First-principles data

RhKO2 (P63/mmc, hexagonal)
functional: r²SCAN
electric field gradient Vzz at K: -5.42 ×10²¹ V/m²
asymmetry parameter of the electric field gradient at K: 0.00
modulus of the potassium nuclear quadrupole coupling e²Qq/h: 7.91 MHz
highest-frequency K NQR line: 3.95 MHz
electric field gradient Vzz at Rh: -1.65 ×10²¹ V/m²
asymmetry parameter of the electric field gradient at Rh: 0.00

SnRh6Ta (P4/mmm, tetragonal)
functional: r²SCAN
electric field gradient Vzz at Ta: -1.36 ×10²¹ V/m²
asymmetry parameter of the electric field gradient at Ta: 0.00
modulus of the tantalum nuclear quadrupole coupling e²Qq/h: 104 MHz
highest-frequency Ta NQR line: 22.3 MHz
electric field gradient Vzz at Sn: 2.88 ×10²¹ V/m²
asymmetry parameter of the electric field gradient at Sn: 0.00

Zr4GeN2 (Cmcm)
functional: r²SCAN
electric field gradient Vzz at Ge: -4.80 ×10²¹ V/m²
asymmetry parameter of the electric field gradient at Ge: 0.47
modulus of the germanium nuclear quadrupole coupling e²Qq/h: 22.8 MHz
highest-frequency Ge NQR line: 3.73 MHz
electric field gradient Vzz at N: -1.39 ×10²¹ V/m²
asymmetry parameter of the electric field gradient at N: 0.87

C4H4ClNOS (P21/c, monoclinic)
functional: r²SCAN+rVV10
electric field gradient Vzz at O: -12.3 ×10²¹ V/m²
asymmetry parameter of the electric field gradient at O: 0.68
modulus of the oxygen nuclear quadrupole coupling e²Qq/h: 7.63 MHz
highest-frequency O NQR line: 2.13 MHz
electric field gradient Vzz at N: -9.81 ×10²¹ V/m²
asymmetry parameter of the electric field gradient at N: 0.42